HSE12s predicts that Cu substituting for Ag in Ca4AuAg2 [R-3m] (1 in 8) has a DOS within ~0.4 eV of EF of 0.595 states/eV per atom.
GGA-PBEsol gives Zr₂AgZn₆ [P6/mmm] a DOS within ~0.4 eV of EF of 0.493 states/eV per atom.
r²SCAN gives neutral antisite silver on the platinum sublattice (AgPt) (next to 5 Ag and 7 Pt) in Pt₇Ag₅ [P2/m] (24-atom cell) a DOS within ~0.4 eV of EF of 0.711 states/eV per atom.
HSE gives the (010) surface of ZrMnP [Pnma] (5.4 Å film) a DOS within ~0.2 eV of EF of 0.399 states/eV per atom, a spin polarization P close to the Fermi level of 24.99 % and a largest local spin magnetic moment μ_spin of 3.829 μB.
r²SCAN predicts that a neutral carbon vacancy (VC) in TiW₄CN₄ [Amm2] (50-atom cell) has an average nearest-neighbor outward relaxation at the defect site of 0.037 Å and a maximum host-atom displacement of 0.048 Å.
GGA-PBEsol predicts that heazlewoodite-type Ni₃Se₂ has a formation energy from the elements of -0.30 eV atom⁻¹. When it is measured, the formation enthalpy is -0.3721 eV/atom (298.15 K, direct reaction calorimetry).
MACE-MPA-0 (machine-learned potential) gives Mg₄Ge₂SnSiN₈ [C2] a G_VRH of 68.52 GPa, a VRH Young's modulus of 176.4 GPa, a highest zone-center phonon frequency of the computed cell of 715.8 cm-1, a mixing energy relative to Mg₂GeSiN₄ and Mg₂GeSnN₄ in the I4̄ structure of 26.40 meV/atom, a ν_VRH of 0.287 and a longitudinal acoustic velocity (polycrystalline average) of 7.397 km/s.
GGA-PBEsol predicts that Au substituting for Cu (4-fold site) in Ba2MgCu3Sb4 [C222] (1 in 9) has a substitution energy E_sub of -0.59 eV.
SevenNet-l3i5 (machine-learned potential) predicts that Pd₇Te [Fm3̄m] has a G_VRH of 32.15 GPa, a VRH Young's modulus of 90.11 GPa, an elastic constant C11 of 173.9 GPa, an elastic constant C12 of 141.4 GPa, an elastic constant C44 of 50.62 GPa and a ν_VRH of 0.401.
r²SCAN gives a lead substitutional on tin (PbSn) (next to 6 Nb and 6 Sn) in TiNbCSn [P6̄m2] (1 in 8) a substitution energy E_sub of 0.64 eV.
GGA-PBEsol gives Sc₂TiZn₆ (101̄0) [P6/mmm] (12.8 Å film) a net magnetization of 0.00 μ_B/atom.
PET-OMat-S (machine-learned potential) gives Hf₃ZrRu₄Co₁₆ [P4̄3m] a G_VRH of 72.07 GPa, a VRH Young's modulus of 192.3 GPa, a highest zone-center phonon frequency of the computed cell of 348.5 cm-1, a mixing energy relative to ZrRuCo₄ and HfRuCo₄ in the F4̄3m structure of -0.148 meV/atom, a ν_VRH of 0.334 and a longitudinal acoustic velocity (polycrystalline average) of 5.223 km/s.
PBE0 gives Ba substituting for Sr in SrGeP2 [I-42d] (1 in 8) a theoretical width of the largest electronic gap close to EF of 2.000 eV and a theoretical highest occupied to lowest unoccupied eigenvalue gap of 2.000 eV.
SevenNet-0 (machine-learned potential) predicts that a neutral Ca vacancy in CaScCuS2Te [Cmcm] (36-atom cell, from the pure elements) has a defect formation enthalpy ΔHf of 3.41 eV.
rev-vdW-DF2 predicts that Pt substituting for Ge in alpha-GeSe [Pnma] (6.25% Pt) has a theoretical width of the largest electronic gap close to EF of 0.643 eV and a theoretical highest occupied to lowest unoccupied eigenvalue gap of 0.643 eV. Measurements on undoped GeSe (orthorhombic, Pnma) find a band gap of 1.16 eV.
HSEsol gives LiPrGe [P6̄2m] a largest local spin magnetic moment μ_spin of 2.001 μB.
r²SCAN predicts that Zr₃MoC₂N₂ (010) [Cm] (6.4 Å film) has an average nearest-neighbor distance of 2.073 Å, a distance between the top and bottom atomic planes of the slab of 4.840 Å and a minimum distance between any two atoms of 1.924 Å.
r²SCAN+D3(BJ) gives I substituting for Se (site 2 of 4) in NbW3Se8 [Pmm2] (1 in 16) (remark: doubtful) a unit-cell parameter b of 12.85 Å.
BEEF-vdW gives VIn2Ga2 [Fmmm] a DOS within ~0.4 eV of EF of 0.762 states/eV per atom, a spin polarization P close to the Fermi level of -18.62 % and a largest local spin magnetic moment μ_spin of 0.602 μB.
r²SCAN+rVV10 gives a sheet of CoPtSe4 [P2/m] (3 layers) an average nearest-neighbor distance of 2.391 Å, a thickness d from the bottommost to the topmost atom of 12.70 Å and a mean spacing of neighbouring layers of 5.045 Å.
HSE predicts that a neutral Si-on-Ge antisite (next to 1 Ge, 2 Si and 1 Sn) in SnGe2Si13 [Cm] (32-atom cell, from the pure elements) (remark: doubtful: it includes the strain energy of another functional's geometry) has a defect formation enthalpy ΔHf of -0.01 eV.
sX-LDA gives Cs₄RhO₄ (100) [I4/m] (12.9 Å film) (remark: not the ground state) an IP of 2.50 eV.
HSE gives SrZnOTe (112̄0) [P6₃mc] (4.2 Å film) a surface energy of 0.38 J/m2.
rev-vdW-DF2 predicts that Mn₃Fe₂Co₃ [Pmm2] (remark: doubtful) has a DOS within ~0.4 eV of EF of 1.313 states/eV per atom, a spin polarization P close to the Fermi level of 11.31 % and a largest local spin magnetic moment μ_spin of 1.120 μB.